Computed values

- Heusler SnPd2Lu: DFT (PBEsol) mean density of states in a window of roughly ±0.2 eV centred on EF 0.438 states/eV per atom, Fermi velocity averaged over the Fermi surface 5.716 10⁵ m/s, VRH shear modulus G 31.89 GPa, VRH Young's modulus 88.58 GPa, C11 155.5 GPa, C12 121.7 GPa
- NaCl-type LaAs: DFT-LDA (remark: doubtful) mean density of states in a window of roughly ±0.2 eV centred on EF 0.130 states/eV per atom
- RhO2 (space group P4_2/mnm, tetragonal), (110) plane strained biaxially by -4.5%, remaining dimensions unchanged: PBEsol+SOC mean density of states in a window of roughly ±0.2 eV centred on EF 0.512 states/eV per atom
- AlB2-type MoB2: optB86b-vdW mean density of states in a window of roughly ±0.2 eV centred on EF 0.501 states/eV per atom, Fermi velocity averaged over the Fermi surface 6.315 10⁵ m/s, polarization-averaged intraband plasma energy 8.201 eV, intraband plasma frequency ωp (E ∥ ab) 7.890 eV, c-axis unscreened plasma energy 8.790 eV, orientation-averaged ρλ product 5.182 10⁻¹⁶ Ω m²
- theta-CuAl2 (space group I4/mcm, tetragonal), at 1.5 GPa: RPBE mean density of states in a window of roughly ±0.2 eV centred on EF 0.333 states/eV per atom
- MoTaN (space group P3m1, trigonal), using the HfMoN cell parameters: DFT (r2SCAN) mean density of states in a window of roughly ±0.2 eV centred on EF 0.668 states/eV per atom, Fermi velocity averaged over the Fermi surface 5.167 10⁵ m/s, polarization-averaged intraband plasma energy 6.208 eV, intraband plasma frequency ωp (E ∥ ab) 5.991 eV, c-axis unscreened plasma energy 6.620 eV, orientation-averaged ρλ product 7.358 10⁻¹⁶ Ω m²
- ordered Nb0.5Ta0.5 (space group Pm-3m, cubic): DFT (r2SCAN) mean density of states in a window of roughly ±0.2 eV centred on EF 1.409 states/eV per atom, Fermi velocity averaged over the Fermi surface 5.562 10⁵ m/s, VRH shear modulus G 49.11 GPa, VRH Young's modulus 135.6 GPa, C11 264.7 GPa, C12 151.5 GPa
- Hg2Pb (space group P6/mmm, hexagonal), using the NaHg2 cell parameters: LAK mean density of states in a window of roughly ±0.2 eV centred on EF 0.345 states/eV per atom, Fermi velocity averaged over the Fermi surface 10.75 10⁵ m/s